Calculated properties

## hexagonal cadmium monosulfide in P6<sub>3</sub>/mmc, no. 194
PET-OMAD-S (machine-learned potential) results
formation energy: -0.50 eV per atom
measured: CdS (P63mc): formation enthalpy = -144 kJ/mol (298 K)